Calculated properties

orthorhombic BaCaO6Ti2 [Imm2], +1% biaxial strain parallel to (100)
functional: DFT-PBEsol
energy difference ΔE with respect to the unstrained lattice: 1.938 meV per atom
average of the two in-plane principal stresses (tension taken as positive): 2.788 GPa

Cd2HgS3 [I-4m2], +1% biaxial strain in the (001) plane
functional: DFT-r2SCAN
energy difference ΔE with respect to the unstrained lattice: 0.601 meV per atom
average of the two in-plane principal stresses (tension taken as positive): 0.423 GPa

trigonal Al2As2GaP [P3m1], under uniaxial strain of -0.5% in the [0001] direction
functional: SevenNet-l3i5 (machine-learned potential)
energy difference ΔE with respect to the unstrained lattice: 0.198 meV per atom
uniaxial stress σ (positive in tension): -0.559 GPa

wurtzite BeTe [P63mc], -2.4% biaxial strain in the (0001) plane
functional: SevenNet-l3i5 (machine-learned potential)
energy difference ΔE with respect to the unstrained lattice: 9.999 meV per atom
average of the two in-plane principal stresses (tension taken as positive): -3.069 GPa

monoclinic O6Si2Sn [C2], +2.4% biaxial strain parallel to (010)
functional: rigid-ion Morse (force field)
energy difference ΔE with respect to the unstrained lattice: 3.943 meV per atom
average of the two in-plane principal stresses (tension taken as positive): 1.894 GPa

monoclinic Si5Sn [C2/m], +3% biaxial strain parallel to (100)
functional: DFT (LDA)
remark: doubtful
energy difference ΔE with respect to the unstrained lattice: 21.28 meV per atom

KCaCO3F [P-6m2], -2.4% biaxial strain in the (0001) plane
functional: PET-OMat-S (machine-learned potential)
energy difference ΔE with respect to the unstrained lattice: 6.567 meV per atom
average of the two in-plane principal stresses (tension taken as positive): -3.131 GPa

orthorhombic NaO8Ta3 [Pmmn], under uniaxial strain of -1.2% in the [010] direction
functional: DFT-PBEsol
energy difference ΔE with respect to the unstrained lattice: 0.806 meV per atom
uniaxial stress σ (positive in tension): -1.401 GPa

tetragonal PbSe4SnZn [I-4], under uniaxial strain of +2% in the [001] direction
functional: PET-OMAD-S (machine-learned potential)
energy difference ΔE with respect to the unstrained lattice: 0.835 meV per atom
uniaxial stress σ (positive in tension): 0.461 GPa

SiO2 [P6222], -0.75% biaxial strain in the (10-10) plane
functional: MACE-MPA-0 (machine-learned potential)
energy difference ΔE with respect to the unstrained lattice: 1.059 meV per atom
average of the two in-plane principal stresses (tension taken as positive): -1.620 GPa

Pb2ZrHfO6 [Pmm2], +1% biaxial strain in the (001) plane
functional: MACE-MPA-0 (machine-learned potential)
energy difference ΔE with respect to the unstrained lattice: 2.013 meV per atom
average of the two in-plane principal stresses (tension taken as positive): 2.187 GPa

MoS2Se2W, two-dimensional structure, in-plane εxx = εyy = +0.75%
functional: Stillinger-Weber (force field)
energy difference ΔE with respect to the unstrained lattice: 1.484 meV per atom
avg. in-plane σ2D (tension > 0): 1.045 N/m

CaPbF4 [R-3m], -2% biaxial strain in the (0001) plane
functional: DFT-PBEsol
energy difference ΔE with respect to the unstrained lattice: 4.774 meV per atom
average of the two in-plane principal stresses (tension taken as positive): -2.227 GPa

zinc-blende CdS, under uniaxial strain of +0.75% in the [111] direction
functional: DFT-PBE
energy difference ΔE with respect to the unstrained lattice: 0.253 meV per atom
uniaxial stress σ (positive in tension): 0.511 GPa

HgZnS2 [P3m1], +2.25% shear strain between [1-100] and [11-20]
functional: Stillinger-Weber (force field)
energy difference ΔE with respect to the unstrained lattice: 1.107 meV per atom
stress in shear: 0.710 GPa

SiGe [P3m1], -0.8% biaxial strain in the (0001) plane
functional: DFT-PBE
energy difference ΔE with respect to the unstrained lattice: 1.709 meV per atom
average of the two in-plane principal stresses (tension taken as positive): -1.554 GPa

BaSrCa2Ti4O12 [I4/mmm], +2% biaxial strain in the (001) plane
functional: DFT-r2SCAN
energy difference ΔE with respect to the unstrained lattice: 10.96 meV per atom
average of the two in-plane principal stresses (tension taken as positive): 7.101 GPa

monoclinic GeO4Si [C2], under uniaxial strain of -4.5% in the [001] direction, other dimensions fixed
functional: MACE-MPA-0 (machine-learned potential)
energy difference ΔE with respect to the unstrained lattice: 5.698 meV per atom
uniaxial stress σ (positive in tension): -2.525 GPa

trigonal In2N4ScY [P3m1], +3% biaxial strain parallel to (11-20)
functional: DFT-PBEsol
energy difference ΔE with respect to the unstrained lattice: 13.03 meV per atom
average of the two in-plane principal stresses (tension taken as positive): 4.857 GPa

monoclinic AlIn2N4Sc [P2/m], ε_biax = +2% in the (001) plane, all other strains zero
functional: DFT-PBE
energy difference ΔE with respect to the unstrained lattice: 12.51 meV per atom
average of the two in-plane principal stresses (tension taken as positive): 8.241 GPa

Cl6CrV, two-dimensional structure, +1% in-plane uniaxial strain perpendicular to the shortest lattice vector
functional: DFT-PBEsol
remark: doubtful: the cells may differ in a second way, such as a distortion that only some of them made, so their differences needn't come from the stated change
energy difference ΔE with respect to the unstrained lattice: -0.001 meV per atom
uniaxial stress (tension positive): 0.394 N/m

trigonal Mg2O3Zn [P-3m1], under uniaxial strain of -1% in the [0001] direction
functional: rigid-ion Morse (force field)
energy difference ΔE with respect to the unstrained lattice: 0.802 meV per atom
uniaxial stress σ (positive in tension): -2.732 GPa

orthorhombic NbO10Ta3 [Pmm2], -1% biaxial strain parallel to (100)
functional: PET-OMAD-S (machine-learned potential)
energy difference ΔE with respect to the unstrained lattice: 4.159 meV per atom
average of the two in-plane principal stresses (tension taken as positive): -5.569 GPa

Mo2S3Te, two-dimensional structure, in-plane εxx = εyy = -1.5%
functional: Stillinger-Weber (force field)
energy difference ΔE with respect to the unstrained lattice: 5.120 meV per atom
avg. in-plane σ2D (tension > 0): -1.883 N/m

wurtzite MgTe [P6_3mc], ε_biax = +2% in the (0001) plane, all other strains zero
functional: PET-OMat-S (machine-learned potential)
energy difference ΔE with respect to the unstrained lattice: 6.519 meV per atom
average of the two in-plane principal stresses (tension taken as positive): 1.470 GPa

tetragonal CuN2RbSc [P-4m2], +5.4% shear, axes [100] and [001]
functional: MACE-MPA-0 (machine-learned potential)
energy difference ΔE with respect to the unstrained lattice: 0.968 meV per atom
stress in shear: 0.265 GPa

trigonal MoS3SeW [P3m1], under uniaxial strain of +3% in the [1-100] direction, other dimensions fixed
functional: PET-OMat-S+D3(BJ) (machine-learned potential)
energy difference ΔE with respect to the unstrained lattice: 10.02 meV per atom
uniaxial stress σ (positive in tension): 5.837 GPa

hexagonal Rb3Sb, +1.2% biaxial strain parallel to (0001)
functional: CHGNet 0.3.0 (machine-learned potential)
energy difference ΔE with respect to the unstrained lattice: 1.222 meV per atom
average of the two in-plane principal stresses (tension taken as positive): 0.312 GPa

trigonal Al2Au3Cu2Pd2 [P3m1], under uniaxial strain of +0.75% in the [0001] direction
functional: EAM (force field)
energy difference ΔE with respect to the unstrained lattice: 0.331 meV per atom
uniaxial stress σ (positive in tension): 0.905 GPa

cubic TeZn [F-43m], -1.2% biaxial strain parallel to (001)
functional: DFT-PBE
energy difference ΔE with respect to the unstrained lattice: 1.775 meV per atom
average of the two in-plane principal stresses (tension taken as positive): -0.748 GPa

trigonal Ag5O6Pb2 [P-31m], -1% biaxial strain parallel to (11-20)
functional: PET-OMat-S (machine-learned potential)
energy difference ΔE with respect to the unstrained lattice: 1.276 meV per atom
average of the two in-plane principal stresses (tension taken as positive): -1.308 GPa

hexagonal NaOTl [P6_3mc], +0.5% biaxial strain parallel to (0001)
functional: PET-OMat-S (machine-learned potential)
energy difference ΔE with respect to the unstrained lattice: 0.257 meV per atom
average of the two in-plane principal stresses (tension taken as positive): 0.382 GPa